Computed values

Within PBEsol on HSE06 geometries, the N-N pair (N_{O}–N_{O}) in ferroelectric orthorhombic HfO2 (charge state -1, total spin 1/2, O sites with CN = 3 (avg. O–Hf 2.10 Å) and CN = 4 (avg. 2.18 Å), point group ≈ C1) (remark: this charge is never the stable one; the electron may be partly the host's own) is found to have a total spin population on the Hf atoms of 0.00 electrons, a total spin population on the N atoms of 0.81 electrons and a total spin population on the O atoms of 0.19 electrons.